Pt2YSi2 [C2/m] / DFT (PBEsol) / ΔHf: -1.1 eV atom⁻¹
AgXeI [P4/nmm] / r2SCAN+D4 / ΔHf: -0.2 eV atom⁻¹
SnTa2O7 [I-4m2] / r2SCAN+rVV10 / ΔHf: -2.7 eV atom⁻¹
CsCl-type SrTe [Pm-3m] / r2SCAN+rVV10 / ΔHf: -1.8 eV atom⁻¹
BePb7I16 [Cm] / r2SCAN+rVV10 / ΔHf: -0.7 eV atom⁻¹
InNaSe2 [R-3m] / DFT (r2SCAN) / ΔHf: -1.0 eV atom⁻¹
SrIr2Al2 [P4/nmm] / DFT (r2SCAN) / ΔHf: -0.8 eV atom⁻¹
Ir2BaB2 [I4/mmm] / DFT (r2SCAN) / ΔHf: -0.6 eV atom⁻¹
HfZr2 [P-6m2], no spin / DFT (r2SCAN) / ΔHf: 0.0 eV atom⁻¹
TaSiSe [P4/nmm] / DFT (r2SCAN) / ΔHf: -0.6 eV atom⁻¹
AlCa6SbO2 [Fm-3m] / DFT (r2SCAN) / ΔHf: -1.7 eV atom⁻¹
Al23O27N5 [R3m] / DFT (r2SCAN) / ΔHf: -3.0 eV atom⁻¹
Ca2PdAu [Fm-3m] / DFT (r2SCAN) / ΔHf: -0.7 eV atom⁻¹
AlRu2Y2 [Cmmm] / DFT (r2SCAN) / ΔHf: -0.3 eV atom⁻¹
Co2ErSi2 [I4/mmm] / DFT (r2SCAN) / ΔHf: -0.8 eV atom⁻¹
chalcopyrite AgGaS2 [I-42d] / HSE06+D3 / ΔHf: -0.6 eV atom⁻¹ [observed: formation enthalpy -302.8 kJ/mol (298 K, EMF)]
BeCdO2 [Pna21] / r2SCAN+rVV10 / ΔHf: -2.1 eV atom⁻¹
La2Sb3Te [P-4m2] / r2SCAN+rVV10 / ΔHf: -1.0 eV atom⁻¹
BiLa2 [I4/mmm] / DFT (PBE) / ΔHf: -0.8 eV atom⁻¹
BaNiPoO6 [P312] / r2SCAN+rVV10 / ΔHf: -1.4 eV atom⁻¹
Y2LiO2N [P-3m1] / DFT (r2SCAN) / ΔHf: -2.7 eV atom⁻¹
Au2La [Imma] / r2SCAN+rVV10 / ΔHf: -0.9 eV atom⁻¹
CsAs4O6I [P6/mmm] / r2SCAN+rVV10 / ΔHf: -1.4 eV atom⁻¹
Ba2Sb [I4/mmm] / r2SCAN+rVV10 / ΔHf: -1.1 eV atom⁻¹
In2AlAsSe3 [Cm] / HSE06+D3 / ΔHf: -0.6 eV atom⁻¹
Zn2HfTiN4 [Pm] / HSE06+D3 / ΔHf: -1.0 eV atom⁻¹
Cu2YCsP2 [P-3m1] / BEEF-vdW / ΔHf: -0.7 eV atom⁻¹
In2BaTe4 [P4/nbm] / r2SCAN+rVV10 / ΔHf: -1.0 eV atom⁻¹
CaLi2O2 [P-3m1] / DFT (r2SCAN) / ΔHf: -2.5 eV atom⁻¹
BiHf2 [P4/nmm] / r2SCAN+rVV10 / ΔHf: -0.1 eV atom⁻¹
Cd3PCl3 [P-3m1] / r2SCAN+rVV10 / ΔHf: -1.0 eV atom⁻¹
BiIrSc [Cmcm] / r2SCAN+rVV10 / ΔHf: -0.5 eV atom⁻¹